Compound  Space group  Method  Calculated minimum direct energy gap [eV]
As1 In1 Se1 Zn1  R3m  r²SCAN  0.62